DFT results

formula  case  theory  remark  result
In substituting for one Ir atom at a depth of 1.8 Å in Ir(100)  -  RPBE on rescaled rev-vdW-DF2 geometries  the same calculation in rev-vdW-DF2 missed its lab check on pure metals; the real surface reconstructs, unlike this one  substitution energy (In taken from gaseous InH3 minus 3/2 H2, Ir returned to solid Ir) -0.84 eV; segregation energy (from the like site 3.8 Å deep, negative if this site is favored) 0.15 eV
gallium replacing one host atom in the outermost plane of the molybdenum (110) surface  -  BEEF-vdW on rescaled rev-vdW-DF2 geometries  the same calculation in rev-vdW-DF2 missed its lab check on pure metals  substitution energy (Ga taken from gaseous GaH3 minus 3/2 H2, Mo returned to solid Mo) -2.66 eV; segregation energy (from the like site 4.4 Å deep, negative if this site is favored) -1.23 eV
Ga-substituted NbSi₂(10-12) (Si-terminated, one Si → Ga, site depth 4.1 Å)  -  rev-vdW-DF2  this method missed its lab check on pure metals  substitution energy (Ga taken from gaseous GaH3 minus 3/2 H2, Si returned to solid Si) -0.95 eV
substitutional Cl on the Si site 2.8 Å below the Si/Ti-terminated C54-TiSi₂(131) surface  cell edges a₀ < b₀ < c₀  RPBE on rescaled rev-vdW-DF2 geometries  the same calculation in rev-vdW-DF2 missed its lab check on pure metals  substitution energy (Cl taken from gaseous HCl minus ½ H2, Si returned to solid Si) 2.35 eV; segregation energy (from the like site 4.6 Å deep, negative if this site is favored) 0.06 eV
one Al atom filling a single Si vacancy 5.4 Å beneath the Sc-terminated (010) facet of ScSi  axes c < a < b  r²SCAN+rVV10 on rescaled rev-vdW-DF2 geometries  the same calculation in rev-vdW-DF2 missed its lab check on pure metals; run without spin, though it may be magnetic  substitution energy (Al taken from solid Al, Si returned to solid Si) 0.92 eV
one Sn atom filling a single Ti vacancy 1.3 Å beneath the Al-terminated (110) facet of Al₃Ti  Sn displaced from the lattice site after relaxation  r²SCAN+rVV10 on rescaled rev-vdW-DF2 geometries  the same calculation in rev-vdW-DF2 missed its lab check on pure metals  substitution energy (Sn taken from solid α-Sn, Ti returned to solid Ti) 1.95 eV; segregation energy (from the like site 4.0 Å deep, negative if this site is favored) -0.68 eV
Ge_Co defect 4.1 Å beneath the Al/Co-terminated (110) surface of CoAl  -  rev-vdW-DF2  this method missed its lab check on pure metals  substitution energy (Ge taken from solid Ge, Co returned to ferromagnetic solid Co) 2.71 eV
substitutional P at the Ni site 5.0 Å below the Ni/Si-terminated NiSi(010) surface  lattice parameters b < a < c  r²SCAN+rVV10 on rescaled rev-vdW-DF2 geometries  the same calculation in rev-vdW-DF2 missed its lab check on pure metals  substitution energy (P taken from gaseous PH3 minus 3/2 H2, Ni returned to ferromagnetic solid Ni) 3.02 eV